{"compound": "As2 Cr1 Sn1", "space_group": "I212121, no. 24", "method": "HSE06+D3", "remark": "the magnetic order is undecided", "magnetization M [μ_B/atom]": 1.0}
{"compound": "Bi1 Cu16 I1 Si7 Te31 Zn8 (001)", "space_group": "Cm, no. 8", "method": "r²SCAN", "surface energy σ [J/m^2]": 0.3}
{"compound": "Ge1 Hf1", "space_group": "Pnma, no. 62", "method": "r²SCAN", "shear modulus [GPa]": 73, "tensile modulus [GPa]": 185}
{"compound": "ordered In0.5Al0.5Cl2", "space_group": "P212121, no. 19", "method": "r²SCAN", "bulk modulus B_0 [GPa]": 11}
{"compound": "CuScS2", "space_group": "P3m1", "system": "neutral S vacancy", "method": "r²SCAN", "change in total cell magnetization due to one vacancy [μ_B]": 0.00}
{"compound": "Lu2 O6 W1", "space_group": "P42/mnm, no. 136", "system": "interstitial helium (He_i)", "method": "r²SCAN", "binding energy (BE) of one additional He atom [eV]": -1.00, "V(host + one He atom) − V(host) [Å³]": 0.4, "change in total magnetization of the cell upon insertion of one He atom [μ_B]": 0.00}
{"compound": "As3 Ca1 Zn3", "space_group": "P63mc, no. 186", "method": "r²SCAN", "ρ_calc [g/cm³]": 5.12, "atomisation energy per atom [eV/atom]": 2.71, "DOS(E_F) [per eV per atom]": 0.314}
{"compound": "Sm5ZrN6", "space_group": "P63/mmc", "system": "(11-20) surface", "method": "r²SCAN", "vacuum work function [eV]": 2.4}